Relaxed structures from a DFT study of Ni on Al's site in AlAs (F-43m)

They can include metastable forms and reference structures, such as a clean host or a free molecule. Learned potentials proposed many of the starting structures, and made any amorphous part.

A periodic cell (Al127As128Ni, net moment 3 μB), relaxed in r2SCAN:
256
Lattice="-11.3574 11.3574 11.3574 11.3574 -11.3574 11.3574 11.3574 11.3574 -11.3574" pbc="T T T"
Al 11.356 8.536 -8.536
Al 8.536 11.356 -8.536
As 7.098 7.098 -7.098
As 12.774 7.108 -7.108
As 9.938 9.938 -7.099
As 7.108 12.774 -7.108
Al 5.677 5.678 -5.678
Al 11.355 5.684 -5.684
Al 8.518 8.518 -5.68
Al 5.684 11.356 -5.684
As 7.095 4.257 -4.257
As 12.776 4.263 -4.263
As 4.257 7.096 -4.257
As 9.936 7.099 -4.259
As 7.098 9.937 -4.259
As 4.262 12.776 -4.263
Al 5.674 2.837 -2.837
Al 11.357 2.841 -2.841
Al 17.037 2.839 -2.839
Al 2.836 5.675 -2.837
Al 8.516 5.678 -2.839
Al 14.196 5.68 -2.84
Al 5.677 8.517 -2.839
Al 11.357 8.518 -2.839
Al 2.841 11.357 -2.841
Al 8.518 11.357 -2.839
Al 5.679 14.197 -2.84
Al 2.838 17.037 -2.839
As 1.371 1.372 -1.371
As 7.098 1.419 -1.419
As 12.776 1.421 -1.42
As 18.456 1.419 -1.419
As 4.248 4.249 -1.417
As 9.937 4.259 -1.42
As 15.616 4.259 -1.42
As 1.419 7.098 -1.419
As 7.094 7.094 -1.419
As 12.777 7.098 -1.419
As 4.259 9.938 -1.42
As 9.936 9.937 -1.419
As 1.42 12.777 -1.42
As 7.098 12.777 -1.419
As 4.258 15.617 -1.42
As 1.419 18.457 -1.419
Ni -0.001 0 0
Al 5.676 0 0
Al 11.357 0 0
Al 17.037 0 0
Al 2.82 2.821 0.001
Al 8.517 2.839 0
Al 14.196 2.839 0
Al -0.001 5.677 0
Al 5.672 5.673 0.002
Al 11.357 5.679 0
Al 2.839 8.518 0
Al 8.515 8.516 0
Al -0.001 11.357 0
Al 5.678 11.357 0
Al 2.839 14.197 0
Al -0.001 17.038 0
As 1.371 -1.371 1.372
As 7.098 -1.419 1.419
As 12.776 -1.421 1.421
As 18.456 -1.419 1.42
As -1.372 1.371 1.372
As 4.257 1.419 1.42
As 9.937 1.421 1.421
As 15.616 1.419 1.419
As 1.419 4.258 1.42
As 7.098 4.259 1.421
As 12.776 4.259 1.42
As -1.42 7.098 1.419
As 4.258 7.098 1.421
As 9.937 7.098 1.42
As 1.42 9.938 1.421
As 7.098 9.938 1.42
As -1.421 12.777 1.421
As 4.259 12.777 1.42
As 1.419 15.617 1.419
As -1.42 18.457 1.42
Al 5.674 -2.837 2.837
Al 11.357 -2.841 2.842
Al 17.037 -2.839 2.839
Al 2.82 0.001 2.821
Al 8.517 0 2.84
Al 14.196 0 2.84
Al 0 2.821 2.821
Al 5.677 2.839 2.839
Al 11.357 2.841 2.842
Al 17.039 2.837 2.837
Al -2.838 5.675 2.837
Al 2.838 5.678 2.839
Al 8.517 5.68 2.841
Al 14.197 5.678 2.84
Al -0.001 8.518 2.839
Al 5.679 8.518 2.841
Al 11.357 8.518 2.84
Al -2.842 11.357 2.842
Al 2.841 11.358 2.842
Al 8.517 11.357 2.84
Al -0.001 14.197 2.839
Al 5.677 14.198 2.84
Al -2.84 17.037 2.839
Al 2.836 17.04 2.837
As 4.248 -1.417 4.249
As -1.418 4.249 4.249
As 7.095 -4.257 4.258
As 12.776 -4.263 4.263
As 9.937 -1.42 4.259
As 15.616 -1.421 4.259
As 1.419 1.419 4.258
As 7.098 1.421 4.259
As 12.776 1.42 4.259
As 4.259 4.259 4.26
As 9.938 4.263 4.263
As 15.618 4.257 4.258
As -4.258 7.096 4.258
As 1.42 7.098 4.259
As 7.099 7.1 4.262
As 12.777 7.099 4.259
As -1.42 9.938 4.259
As 4.262 9.938 4.263
As 9.938 9.938 4.259
As -4.264 12.776 4.263
As 1.419 12.777 4.259
As 7.098 12.778 4.259
As -1.421 15.616 4.259
As 4.257 15.619 4.258
Al 5.677 -5.678 5.678
Al 11.355 -5.684 5.685
Al 2.836 -2.837 5.675
Al 8.516 -2.839 5.678
Al 14.196 -2.841 5.68
Al -0.001 0 5.677
Al 5.672 0.002 5.673
Al 11.357 0 5.679
Al -2.838 2.837 5.675
Al 2.838 2.839 5.678
Al 8.517 2.841 5.68
Al 14.197 2.839 5.678
Al -5.679 5.678 5.678
Al 0.001 5.673 5.673
Al 5.679 5.679 5.68
Al 11.358 5.684 5.685
Al -2.84 8.517 5.678
Al 2.84 8.518 5.68
Al 8.52 8.52 5.683
Al -5.685 11.356 5.685
Al -0.001 11.357 5.679
Al 5.684 11.359 5.685
Al -2.841 14.197 5.68
Al 2.839 14.198 5.678
As 7.097 -7.098 7.098
As 12.774 -7.108 7.109
As 4.257 -4.257 7.096
As 9.936 -4.259 7.099
As 1.419 -1.419 7.099
As 7.094 -1.419 7.095
As 12.777 -1.42 7.098
As -1.42 1.419 7.099
As 4.258 1.421 7.099
As 9.937 1.42 7.098
As -4.258 4.257 7.096
As 1.42 4.259 7.099
As 7.099 4.262 7.1
As 12.777 4.259 7.099
As -7.099 7.098 7.098
As -1.42 7.094 7.095
As 4.261 7.1 7.1
As 9.94 7.108 7.109
As -4.26 9.937 7.099
As 1.419 9.938 7.098
As 7.108 9.94 7.109
As -7.109 12.774 7.109
As -1.42 12.777 7.098
As 4.258 12.778 7.099
Al 11.356 -8.536 8.537
Al 8.518 -5.68 8.519
Al 5.677 -2.839 8.517
Al 11.357 -2.84 8.518
Al 2.839 0 8.518
Al 8.515 0 8.516
Al -0.001 2.839 8.518
Al 5.679 2.841 8.518
Al 11.357 2.84 8.518
Al -2.84 5.678 8.517
Al 2.84 5.68 8.518
Al 8.52 5.683 8.521
Al -5.68 8.518 8.519
Al 0 8.516 8.516
Al 5.682 8.52 8.521
Al 11.358 8.536 8.537
Al -8.537 11.356 8.537
Al -2.84 11.357 8.518
Al 2.839 11.357 8.518
Al 8.536 11.358 8.537
As 9.937 -7.099 9.938
As 7.098 -4.259 9.937
As 4.259 -1.42 9.938
As 9.936 -1.419 9.937
As 1.42 1.421 9.938
As 7.098 1.42 9.938
As -1.42 4.259 9.938
As 4.262 4.263 9.939
As 9.938 4.259 9.938
As -4.26 7.099 9.937
As 1.419 7.098 9.938
As 7.108 7.108 9.941
As -7.1 9.938 9.938
As -1.42 9.937 9.937
As 4.259 9.938 9.938
As 9.985 9.986 9.986
Al 8.536 -8.536 11.357
Al 5.684 -5.684 11.356
Al 2.841 -2.841 11.358
Al 8.517 -2.84 11.358
Al -0.001 0 11.358
Al 5.678 0 11.358
Al -2.842 2.841 11.358
Al 2.841 2.841 11.358
Al 8.518 2.84 11.358
Al -5.685 5.684 11.356
Al -0.001 5.679 11.358
Al 5.684 5.684 11.359
Al -8.537 8.536 11.357
Al -2.84 8.518 11.358
Al 2.839 8.518 11.358
Al 8.536 8.536 11.359
As 7.108 -7.108 12.775
As 4.262 -4.263 12.777
As 1.42 -1.421 12.777
As 7.098 -1.42 12.777
As -1.421 1.421 12.777
As 4.259 1.42 12.777
As -4.264 4.263 12.777
As 1.419 4.259 12.777
As 7.098 4.259 12.778
As -7.109 7.108 12.775
As -1.42 7.098 12.778
As 4.258 7.099 12.778
Al 5.679 -2.841 14.197
Al 2.839 0 14.197
Al -0.001 2.839 14.197
Al 5.677 2.839 14.198
Al -2.841 5.68 14.197
Al 2.839 5.678 14.198
As 4.258 -1.421 15.617
As 1.419 1.419 15.617
As -1.421 4.259 15.617
As 4.257 4.257 15.619
Al 2.838 -2.839 17.038
Al -0.001 0 17.038
Al -2.84 2.839 17.038
Al 2.836 2.837 17.04
As 1.419 -1.419 18.457
As -1.42 1.419 18.457

A periodic cell (Al127As128Ni, charge -1, net moment 2 μB), relaxed in r2SCAN:
256
Lattice="-11.3574 11.3574 11.3574 11.3574 -11.3574 11.3574 11.3574 11.3574 -11.3574" pbc="T T T"
As 12.684 9.978 -9.978
As 9.978 12.684 -9.978
Al 11.367 8.533 -8.533
Al 8.533 11.368 -8.533
As 7.098 7.098 -7.098
As 12.771 7.097 -7.097
As 9.932 9.932 -7.098
As 7.097 12.772 -7.097
Al 5.68 5.681 -5.681
Al 11.36 5.679 -5.679
Al 8.52 8.521 -5.68
Al 5.678 11.361 -5.679
Al 11.354 11.355 -5.691
As 7.103 4.262 -4.261
As 12.777 4.257 -4.256
As 4.261 7.103 -4.261
As 9.938 7.098 -4.258
As 7.097 9.939 -4.258
As 4.256 12.778 -4.256
Al 5.679 2.844 -2.844
Al 11.357 2.838 -2.838
Al 17.047 2.831 -2.83
Al 2.843 5.679 -2.844
Al 8.52 5.68 -2.84
Al 14.199 5.677 -2.838
Al 5.68 8.521 -2.84
Al 11.359 8.519 -2.842
Al 2.837 11.358 -2.838
Al 8.518 11.36 -2.842
Al 5.676 14.2 -2.838
Al 2.83 17.047 -2.83
As 1.439 1.44 -1.439
As 7.094 1.42 -1.419
As 12.778 1.419 -1.419
As 18.465 1.416 -1.415
As 4.275 4.276 -1.423
As 9.937 4.258 -1.417
As 15.619 4.256 -1.419
As 1.419 7.095 -1.419
As 7.105 7.106 -1.419
As 12.777 7.097 -1.419
As 4.257 9.937 -1.417
As 9.94 9.941 -1.42
As 1.419 12.778 -1.419
As 7.097 12.778 -1.419
As 4.256 15.62 -1.419
As 1.415 18.466 -1.416
Ni 0.062 0.062 -0.062
Al 5.662 0.002 -0.001
Al 11.355 0.001 -0.001
Al 17.048 -0.003 0.003
Al 2.837 2.838 -0.035
Al 8.513 2.839 0
Al 14.2 2.838 0.003
Al 19.916 2.793 0.026
Al 0.001 5.663 -0.001
Al 5.685 5.686 -0.002
Al 11.357 5.679 0.002
Al 2.838 8.513 0
Al 8.522 8.522 0.001
Al 0 11.356 -0.001
Al 5.678 11.357 0.002
Al 2.838 14.2 0.002
Al -0.003 17.049 0.003
Al 2.792 19.917 0.026
As 7.092 -1.418 1.418
As 12.777 -1.417 1.417
As 18.455 -1.425 1.425
As 4.242 1.418 1.414
As 9.935 1.42 1.421
As 15.619 1.419 1.42
As 1.418 4.242 1.414
As 7.095 4.258 1.422
As 12.777 4.259 1.422
As -1.419 7.092 1.418
As 4.258 7.096 1.422
As 9.937 7.099 1.423
As 1.42 9.936 1.421
As 7.098 9.938 1.423
As -1.417 12.778 1.417
As 4.259 12.778 1.422
As 1.419 15.62 1.42
As -1.426 18.456 1.426
Al 5.668 -2.838 2.839
Al 11.356 -2.835 2.835
Al 17.037 -2.837 2.837
Al 2.792 -0.026 2.798
Al 8.512 -0.001 2.838
Al 14.199 0.003 2.839
Al -0.027 2.793 2.798
Al 5.664 2.83 2.83
Al 11.355 2.841 2.842
Al 17.043 2.839 2.84
Al -2.839 5.669 2.839
Al 2.829 5.665 2.831
Al 8.515 5.677 2.842
Al 14.196 5.68 2.844
Al -0.002 8.512 2.838
Al 5.677 8.516 2.842
Al 11.356 8.519 2.845
Al -2.836 11.356 2.835
Al 2.841 11.356 2.842
Al 8.519 11.356 2.845
Al 0.002 14.199 2.839
Al 5.68 14.197 2.844
Al -2.837 17.038 2.837
Al 2.838 17.044 2.84
As 4.244 -1.414 4.246
As 1.415 1.416 4.249
As -1.414 4.245 4.245
As 7.094 -4.258 4.258
As 12.776 -4.252 4.252
As 9.935 -1.419 4.259
As 15.615 -1.418 4.26
As 7.093 1.42 4.257
As 12.776 1.42 4.26
As 4.255 4.256 4.257
As 9.938 4.263 4.264
As 15.617 4.259 4.259
As -4.259 7.095 4.258
As 1.42 7.094 4.257
As 7.099 7.099 4.263
As 12.777 7.101 4.264
As -1.42 9.935 4.259
As 4.262 9.938 4.264
As 9.939 9.939 4.265
As -4.252 12.777 4.252
As 1.42 12.777 4.26
As 7.1 12.778 4.264
As -1.419 15.616 4.26
As 4.258 15.618 4.259
Al 5.681 -5.682 5.682
Al 11.359 -5.671 5.672
Al 2.838 -2.84 5.671
Al 8.515 -2.842 5.68
Al 14.197 -2.837 5.677
Al 5.667 -0.003 5.669
Al 11.355 0 5.679
Al -2.841 2.839 5.671
Al 2.83 2.831 5.668
Al 8.513 2.839 5.677
Al 14.195 2.843 5.681
Al -5.682 5.681 5.682
Al -0.004 5.668 5.669
Al 5.675 5.676 5.676
Al 11.353 5.689 5.69
Al -2.842 8.516 5.68
Al 2.839 8.514 5.677
Al 8.518 8.519 5.689
Al -5.672 11.36 5.672
Al -0.001 11.356 5.679
Al 5.688 11.354 5.69
Al -2.837 14.197 5.677
Al 2.842 14.196 5.681
As 7.1 -7.101 7.102
As 12.78 -7.082 7.082
As 4.258 -4.259 7.097
As 9.935 -4.262 7.1
As 1.419 -1.42 7.095
As 7.093 -1.419 7.095
As 12.775 -1.42 7.1
As -1.42 1.419 7.095
As 4.256 1.419 7.095
As 9.935 1.42 7.098
As -4.26 4.259 7.097
As 1.419 4.256 7.095
As 7.098 4.26 7.099
As 12.776 4.262 7.101
As -7.102 7.101 7.102
As -1.42 7.093 7.095
As 4.26 7.098 7.099
As 9.943 7.112 7.113
As -4.262 9.935 7.1
As 1.42 9.936 7.098
As 7.112 9.944 7.113
As -7.082 12.781 7.082
As -1.421 12.775 7.1
As 4.262 12.777 7.101
Al 11.392 -8.519 8.52
Al 8.527 -5.692 8.528
Al 5.68 -2.843 8.518
Al 11.357 -2.844 8.519
Al 2.838 -0.002 8.515
Al 8.515 -0.002 8.516
Al -0.003 2.838 8.515
Al 5.676 2.838 8.515
Al 11.355 2.843 8.519
Al -2.844 5.68 8.518
Al 2.838 5.677 8.515
Al 8.517 5.686 8.519
Al -5.693 8.527 8.528
Al -0.002 8.515 8.516
Al 5.686 8.517 8.519
Al -8.52 11.393 8.52
Al -2.845 11.357 8.519
Al 2.842 11.355 8.519
Al 11.331 8.559 8.565
Al 8.559 11.331 8.565
As 9.943 -7.115 9.939
As 7.1 -4.264 9.937
As 4.259 -1.421 9.937
As 9.936 -1.421 9.937
As 1.418 1.419 9.937
As 7.097 1.419 9.937
As -1.422 4.259 9.937
As 4.256 4.257 9.937
As 9.937 4.263 9.938
As -4.264 7.101 9.937
As 1.419 7.097 9.937
As 7.097 7.097 9.943
As -7.116 9.944 9.939
As -1.422 9.936 9.937
As 4.262 9.938 9.938
As 9.977 9.978 10.031
Al 8.532 8.533 11.347
Al 5.688 -5.689 11.361
Al 2.841 -2.842 11.359
Al 8.519 -2.845 11.359
Al 0 0.001 11.359
Al 5.678 -0.001 11.358
Al -2.842 2.841 11.359
Al 2.837 2.838 11.357
Al 8.518 2.842 11.355
Al -5.69 5.689 11.361
Al -0.002 5.679 11.358
Al 5.678 5.679 11.354
Al -2.846 8.519 11.359
Al 2.841 8.519 11.355
As 7.112 -7.113 12.771
As 4.262 -4.264 12.777
As 1.42 -1.421 12.779
As 7.098 -1.422 12.777
As -1.422 1.42 12.779
As 4.257 1.418 12.778
As -4.265 4.263 12.777
As 1.417 4.258 12.778
As 7.097 4.258 12.776
As -7.113 7.112 12.772
As -1.423 7.099 12.777
As 4.258 7.098 12.776
Al 5.677 -2.841 14.199
Al 2.838 0 14.202
Al -0.001 2.839 14.202
Al 5.68 2.84 14.194
Al -2.842 5.677 14.199
Al 2.839 5.68 14.194
As 4.257 -1.422 15.619
As 1.419 1.42 15.621
As -1.423 4.258 15.619
As 4.261 4.262 15.612
Al 2.843 2.844 17.036
Al 2.829 -2.83 17.05
Al 0.001 0.002 17.052
Al -2.831 2.83 17.05
As 1.418 -1.414 18.473
As -1.414 1.418 18.473

A periodic cell (Al127As128Ni, charge -2, net moment 1 μB), relaxed in r2SCAN:
256
Lattice="-11.3574 11.3574 11.3574 11.3574 -11.3574 11.3574 11.3574 11.3574 -11.3574" pbc="T T T"
Al 11.394 8.572 -8.572
As 7.102 7.102 -7.102
As 12.768 7.11 -7.109
As 9.935 9.943 -7.117
As 7.089 12.775 -7.088
Al 5.685 5.685 -5.684
Al 11.365 5.688 -5.688
Al 8.531 8.532 -5.696
Al 5.676 11.365 -5.675
As 7.102 4.262 -4.262
As 12.777 4.26 -4.26
As 4.261 7.1 -4.261
As 9.939 7.102 -4.264
As 7.1 9.938 -4.262
As 4.252 12.777 -4.251
Al 5.672 2.845 -2.844
Al 11.359 2.84 -2.839
Al 17.06 2.821 -2.821
Al 2.845 5.67 -2.841
Al 8.521 5.683 -2.844
Al 14.203 5.675 -2.838
Al 5.683 8.52 -2.843
Al 11.361 8.52 -2.847
Al 2.835 11.358 -2.835
Al 8.519 11.361 -2.846
Al 5.673 14.202 -2.835
Al 2.825 17.054 -2.825
As 1.399 1.364 -1.364
As 7.091 1.42 -1.42
As 12.78 1.419 -1.419
As 18.484 1.412 -1.412
As 4.269 4.267 -1.417
As 9.937 4.259 -1.42
As 15.623 4.255 -1.42
As 1.419 7.09 -1.419
As 7.105 7.105 -1.42
As 12.778 7.098 -1.421
As 4.258 9.936 -1.418
As 9.94 9.94 -1.422
As 1.417 12.78 -1.416
As 7.098 12.777 -1.42
As 4.255 15.622 -1.418
Al 5.651 0.002 -0.001
Al 11.358 0 0
Al 17.062 -0.001 0.002
Al 2.807 2.811 -0.048
Al 8.51 2.837 -0.003
Al 14.205 2.837 0.003
Al 0.001 5.652 0.002
Al 5.681 5.681 -0.007
Al 11.358 5.679 0
Al 2.837 8.509 -0.002
Al 8.522 8.522 0
Al -0.001 11.356 0
Al 5.678 11.357 0.001
Al 2.836 14.205 0.005
As 1.337 -1.337 1.338
As 7.088 -1.418 1.419
As 12.779 -1.419 1.419
As 18.475 -1.418 1.418
As -1.365 1.364 1.4
As 4.239 1.422 1.415
As 9.934 1.417 1.418
As 15.624 1.419 1.419
As 1.417 4.239 1.418
As 7.094 4.257 1.42
As 12.779 4.258 1.42
As -1.42 7.09 1.419
As 4.257 7.094 1.42
As 9.938 7.099 1.422
As 1.418 9.935 1.419
As 7.099 9.938 1.422
As -1.417 12.78 1.418
As 4.259 12.779 1.422
As 1.418 15.626 1.419
Al 5.664 -2.84 2.84
Al 11.358 -2.839 2.839
Al 17.054 -2.826 2.826
Al 2.784 -0.037 2.785
Al 8.51 -0.004 2.837
Al 14.205 0.002 2.838
Al 19.903 0.049 2.808
Al -0.049 2.811 2.808
Al 5.661 2.826 2.826
Al 11.356 2.835 2.836
Al 17.044 2.842 2.846
Al -2.842 5.67 2.846
Al 2.825 5.66 2.826
Al 8.513 5.674 2.838
Al 14.195 5.682 2.844
Al -0.003 8.509 2.838
Al 5.675 8.513 2.838
Al 11.354 8.52 2.848
Al -2.835 11.358 2.836
Al 2.838 11.356 2.839
Al 8.519 11.355 2.849
Al 0.004 14.205 2.837
Al 5.682 14.196 2.847
Al -2.826 17.054 2.826
Al 2.839 17.05 2.84
As 4.247 -1.411 4.248
As 1.414 1.422 4.24
As 7.096 -4.259 4.26
As 12.776 -4.258 4.259
As 9.935 -1.421 4.26
As 15.62 -1.42 4.258
As 7.093 1.418 4.256
As 12.778 1.419 4.259
As -1.418 4.267 4.27
As 4.254 4.254 4.255
As 9.937 4.251 4.253
As 15.614 4.261 4.262
As -4.262 7.1 4.262
As 1.419 7.094 4.258
As 7.096 7.096 4.257
As 12.777 7.1 4.264
As -1.419 9.936 4.259
As 4.258 9.938 4.259
As 9.938 9.938 4.268
As -4.252 12.777 4.253
As 1.421 12.779 4.26
As 7.102 12.778 4.267
As -1.419 15.622 4.256
As 4.259 15.618 4.26
Al 5.685 -5.685 5.685
Al 11.365 -5.685 5.686
Al 2.839 -2.84 5.665
Al 8.518 -2.846 5.683
Al 14.201 -2.838 5.675
Al -0.002 0.002 5.652
Al 5.669 -0.008 5.67
Al 11.357 -0.001 5.679
Al -2.845 2.845 5.673
Al 2.825 2.826 5.661
Al 8.512 2.835 5.674
Al 14.194 2.843 5.683
Al -5.685 5.685 5.686
Al -0.008 5.681 5.682
Al 5.672 5.672 5.673
Al 11.349 5.676 5.677
Al -2.844 8.52 5.683
Al 2.837 8.513 5.675
Al 8.515 8.512 5.688
Al 5.685 11.349 5.686
Al -5.676 11.365 5.677
Al 0 11.357 5.679
Al -2.836 14.202 5.674
Al 2.846 14.196 5.683
As 7.104 -7.104 7.104
As 12.776 -7.102 7.102
As 4.259 -4.259 7.097
As 9.936 -4.267 7.103
As 1.418 -1.418 7.089
As 7.097 -1.42 7.098
As 12.776 -1.422 7.099
As -1.42 1.42 7.092
As 4.255 1.418 7.093
As 9.937 1.42 7.099
As -4.263 4.262 7.103
As 1.419 4.257 7.095
As 7.095 4.255 7.095
As 12.776 4.262 7.101
As -7.103 7.102 7.103
As -1.421 7.105 7.106
As 4.256 7.096 7.097
As 9.939 7.088 7.09
As -4.263 9.938 7.101
As 1.421 9.938 7.099
As 7.101 9.939 7.102
As -7.089 12.775 7.09
As -1.421 12.777 7.099
As 4.266 12.778 7.103
Al 8.535 -5.704 8.536
Al 5.682 -2.846 8.519
Al 11.359 -2.848 8.52
Al 2.836 -0.004 8.51
Al 8.517 -0.003 8.518
Al -0.004 2.837 8.511
Al 5.673 2.835 8.513
Al 11.353 2.846 8.52
Al -2.845 5.683 8.522
Al 2.837 5.674 8.514
Al 8.512 5.685 8.513
Al -5.697 8.532 8.532
Al -0.001 8.522 8.523
Al 5.687 8.512 8.516
Al 11.308 8.549 8.547
Al -2.847 11.361 8.52
Al 2.848 11.355 8.52
Al 11.417 -8.566 8.567
Al 8.566 11.297 8.567
As 9.945 -7.127 9.946
As 7.102 -4.267 9.937
As 4.259 -1.421 9.936
As 9.937 -1.423 9.938
As 1.417 1.417 9.935
As 7.098 1.42 9.938
As -1.421 4.259 9.938
As 4.252 4.251 9.938
As 9.937 4.266 9.938
As -4.265 7.102 9.94
As 1.421 7.099 9.939
As 7.089 7.088 9.94
As 12.771 7.117 9.936
As -7.118 9.943 9.936
As -1.423 9.94 9.941
As 4.267 9.938 9.939
As 9.993 9.958 9.993
Ni 11.317 -11.318 11.318
Al 8.546 8.549 11.309
Al 8.566 -8.566 11.418
Al 5.685 -5.685 11.366
Al 2.838 -2.839 11.359
Al 8.519 -2.848 11.36
Al -0.001 0 11.359
Al 5.678 -0.001 11.358
Al -2.84 2.84 11.36
Al 2.835 2.835 11.357
Al 8.519 2.846 11.354
Al -5.689 5.688 11.366
Al -0.001 5.679 11.359
Al 5.676 5.676 11.35
Al 11.355 5.705 11.356
Al -2.848 8.52 11.362
Al 2.847 8.52 11.355
Al -8.573 8.572 11.395
As 7.101 -7.102 12.776
As 4.258 -4.258 12.777
As 1.418 -1.419 12.78
As 7.099 -1.422 12.777
As -1.42 1.419 12.781
As 4.258 1.419 12.779
As -4.261 4.26 12.778
As 1.419 4.258 12.78
As 7.1 4.262 12.777
As -7.11 7.11 12.769
As -1.422 7.098 12.779
As 4.263 7.1 12.778
As 9.935 7.117 12.772
Al 5.675 -2.838 14.202
Al 2.837 0.002 14.206
Al 0.002 2.837 14.206
Al 5.683 2.843 14.195
Al -2.839 5.675 14.204
Al 2.844 5.682 14.196
As 4.257 -1.42 15.621
As 1.419 1.419 15.625
As -1.421 4.255 15.624
As 4.261 4.261 15.615
Al 2.845 2.842 17.045
Al 2.825 -2.826 17.055
Al 0.001 -0.001 17.063
Al -2.822 2.821 17.061
As 1.417 -1.418 18.476
As -1.413 1.412 18.485
Al 2.807 0.049 19.904
